First-principles data

YNi2RhPt2 (space group Cmmm, #65); DFT (r2SCAN); ρ 12.19 g/cm³; energy relative to the most stable decomposition products 45 meV per atom; crystal binding energy relative to isolated atoms 5.60 eV atom⁻¹; electronic density of states at the Fermi level N(EF) 0.67 per eV per atom
Mo2PoO8 (space group P3m1, #156); r2SCAN+D4; ρ 5.53 g/cm³; energy relative to the most stable decomposition products 30 meV per atom
NaBiTe2O8 (space group C2, #5); DFT (PBEsol); ρ 6.36 g/cm³
Cs2K2ZnSb2 (space group R-3m, #166); r2SCAN+rVV10; ρ 3.37 g/cm³; energy relative to the most stable decomposition products 4 meV per atom; crystal binding energy relative to isolated atoms 2.08 eV atom⁻¹
gold(I) sulfide (space group Pbcm, #57); r2SCAN+rVV10; ρ 10.15 g/cm³; crystal binding energy relative to isolated atoms 3.61 eV atom⁻¹; vs measured: Au2S (cubic, Pn-3m): density = 11 g/cm³ (298 K)
HgIn2NbF6 (space group R-3, #148); r2SCAN+rVV10; ρ 6.00 g/cm³; energy relative to the most stable decomposition products 55 meV per atom; crystal binding energy relative to isolated atoms 4.19 eV atom⁻¹; electronic density of states at the Fermi level N(EF) 0.17 per eV per atom
KCl3 (space group Pa-3); r2SCAN+rVV10; ρ 2.15 g/cm³; energy relative to the most stable decomposition products 15 meV per atom; crystal binding energy relative to isolated atoms 2.48 eV atom⁻¹
bromine trifluoride (space group P212121, #19); r2SCAN+D4; ρ 3.38 g/cm³